* InS, atomically thin sheet, +3.2% uniaxial strain in its plane, at right angles to a shortest lattice vector, other dimensions held: DFT-r2SCAN electron affinity 4.6 eV
* ScInS3, atomically thin sheet: HSEsol electron affinity 5.7 eV